Crystal	Symmetry	Case	Method	Remark	Result
N on O's site near the interface of amorphous Al2O3 on amorphous InGaZnO4	-	5.2 Å into the amorphous Al2O3 from interface 2, at a site bonded to 3 Al	hybrid DFT (HSE06)	one site in one model; includes a wider rearrangement of the stack; not converged with the cell's size; this method missed its lab check	effective correlation energy U (charge +1) 0.04 eV; effective correlation energy U (charge 0) 0.37 eV
indium zinc oxide (amorphous, 2 In per 1 Zn)	-	In atom (neighbours O at 2.08, 2.11, 2.17, 2.25 and 2.35 Å; H at 1.81 Å; nearest metal Zn at 3.03 Å; 1.81 Å from the defect) at interstitial H (charge -1; as H on metal; nearest metals In at 1.8 Å, In at 1.8 Å, In at 3.2 Å, In at 3.5 Å and In at 3.6 Å)	r²SCAN ΔSCF	not checked against measurements; a learned potential made the glass; usually not the lowest form at this charge; includes a lasting rearrangement of the glass; without the cell's charged background, about 0.2 eV higher per unit of positive charge	core-level In 3d binding-energy shift (relative to its element's mean in the defect-free film) -0.27 eV
single tin atom on the (111) face of iridium	-	-	DFT (PBEsol)	the same calculation in r2SCAN+rVV10 missed its lab check on barriers	hopping diffusion barrier in the easiest direction 0.122 eV
amorphous SiO$_2$ slab bearing 4.1 OH per square nanometer of surface	-	band of the C-C stretch of CH bonded to two C and Ru (mixed with the bend of CH bonded to two C and Ru; 3 modes per cell) at the reacting site before the step O-H* + O-Ru(EtCp)* → (O)2Ru* + EtCpH (earlier: Ru(EtCp)(dmpd) binds at O-H and loses dmpd as Hdmpd; dmpd = 2,4-dimethylpentadienyl), cell area 1.5 nm²	DFT (PBEsol)	one small patch, and a learned potential made the glass	mean length of the stretching bonds 1.438 Å
amorphous Al$_2$O$_3$ on the ($\bar{2}$01) surface of β-Ga$_2$O$_3$	-	O atom (bonded to 3 Al at 1.74 to 1.90 Å; 2.6 Å from the defect's centre; 4.7 Å into the amorphous Al2O3 from the other interface) at an O vacancy (charge +2; 5.4 Å into the amorphous Al2O3 from the interface) in a stack	r²SCAN ΔSCF on HSE06 geometries	atoms' shifts narrowly missed their lab check; one small model of the interface; the glass has partly ordered; includes a wider rearrangement of the stack; atoms move off their sites; includes this model's interface dipole	core-level O 1s binding-energy shift (relative to the mean line inside the β-Ga2O3 without the defect) 0.68 eV
vitreous Nb$_2$O$_5$	-	reaction Nb-O + CH3OH → Nb-OCH3 + H-O of one molecule with one Nb-O bond, representative scissile bond of 1.83 Å, attacked Nb center 5-fold coordinated by O, departing O 2-fold by Nb with a bond angle of 136°	r²SCAN+rVV10	this method missed its lab check on reaction energies; a learned potential made the glass; other bonds change too; the search is unsure in glasses with a metal; the attacked bond doesn't fully break; includes a lasting rearrangement of the glass; the search may have missed a lower form	free energy of reaction (each gas at 1 bar, 25 °C) 0.44 eV; free energy of reaction (each gas at 1 bar, 400 °C) 1.17 eV; free energy of reaction (each gas at 1 bar, 900 °C) 2.10 eV
near-interface Zn_Al in an a-Al$_2$O$_3$/a-InGa$_3$Zn$_2$O$_8$ stack	-	0.7 Å into the amorphous Al2O3 from interface 1, at a site bonded to 6 O, Fermi level at the VBM of amorphous InGa3Zn2O8, against hcp Zn and fcc Al	DFT (r2SCAN)	one site in one model; not checked against measurements	formation energy (charge -1) 6.13 eV
pristine GaN(10$\bar{1}$0)	-	ordered monolayer of the phosphonic acid C11H26NO3P (R-PO(OH)2 → RPO3H* + H*, R = 11-aminoundecyl, H* on a surface anion), coverage 3.04 molecules nm⁻², 1 per surface cell	BEEF-vdW on rev-vdW-DF2 geometries	not checked against measurements; protons moved, so the layer isn't quite the equation's product	reaction energy per molecule (from the uncoated surface and the gas, negative if favourable) -5.51 eV
a single W adatom on Mo(110) with Zn in a quarter of its top layer	-	-	transition-state theory on RPBE with r²SCAN+rVV10's prefactor	not checked against measurements; the added element's arrangement is assumed	rate per path of hopping in the easiest direction (25 °C) 3.3e-17 s⁻¹; rate per path of hopping in the easiest direction (100 °C) 2e-11 s⁻¹; rate per path of hopping in the easiest direction (250 °C) 7.8e-05 s⁻¹; rate per path of hopping in the easiest direction (400 °C) 0.35 s⁻¹
gallium zinc oxide (amorphous, 1 Ga per 1 Zn)	-	O atom (of a hydroxyl; neighbours Zn at 1.94 Å (which has 4 O), Zn at 2.08 Å (4 O), Zn at 2.20 Å (4 O); H at 0.968 Å; 0.97 Å from the defect) at interstitial H (charge +1; as a hydroxyl; nearest metals Zn at 2.3 Å, Zn at 2.4 Å, Zn at 2.4 Å, Zn at 2.6 Å and Ga at 3.6 Å), broadening width 1 eV, energies corrected to reproduce the experimental peak in ZnO	r²SCAN with half a core hole	not checked against measurements; a learned potential made the glass	peak cross-section of the O K-edge absorption (1st of 2 peaks) 1.75 Mb; peak cross-section of the O K-edge absorption (2nd of 2 peaks) 0.77 Mb
an extra Zr atom in amorphous WSi2	-	relaxed from the largest voids, mean over sites	PBEsol on r²SCAN geometries	the same calculation in r2SCAN missed its lab check; a learned potential made the glass; the glass settled further at some sites; single hops understate the barrier to diffusion	barrier of the easiest single hop 1.67 eV; solution energy at the easiest hop's saddle (against bulk Zr) 0.43 eV
V$_2$N	P$\bar{3}$1m	$\mathrm{Mn_{i}}$ defect	DFT (r2SCAN)	-	Bader charge of Mn -0.98 e; magnetic moment of Mn 0 μB; relaxation volume 13.3 Å³; shortest Mn-V distance 2.02 Å
polar orthorhombic (Pca21) ZrO2 with La on 6.25% of the cation sites, compensating vacancies on 1.56% of the O sites and uncompensated vacancies on 3.12% of the O sites	-	stress-free, one quasi-random Zr30La2O61 cell, uniform polarization reversal with the polar and spacer layers swapping roles	r²SCAN+rVV10	not checked against measurements; an electronic state is unsure	energy of the reversed state relative to the start, with the dopants left in place 27.0 meV per formula unit
the aqueous cleavage of the Si-Br bond of Si(SiH3)3-Br (a cluster model of silicon after a halogen's etch) by HF2⁻	-	4 further explicit waters, etchant at 1 mol/L, associative path	ωB97M-V/C-PCM//B3LYP-D4	this method missed its lab check; no saddle was found, so a constrained structure stands in for it; in ωB97M-V/SMD it lies below a neighboring minimum, so is no barrier from that side	Gibbs energy of the first transition state relative to the separated reactants (Si-F forms, 25 °C) 18.4 kJ/mol
gas-phase dissociation NbF5(NHMe2) → NbF5 + HNMe2	-	-	B2GP-PLYP-D3(BJ)//ωB97X-D3(BJ)	not checked against measurements	bond dissociation energy at 0 K 1.45 eV
Pt 2-atom cluster on dimerized Si(100)-(2×1) carrying a single H on every dimer atom	-	lowest-energy configuration found, surface reaction allowed	r²SCAN+rVV10	this method missed its lab check; an atom lies within the surface; the lowest form lies wholly beneath the top layer; it reacts with the surface, and a lower structure may well be missing	binding energy per atom against isolated adatoms (positive if bound) 0.07 eV; energy per atom relative to the bulk metal 0.64 eV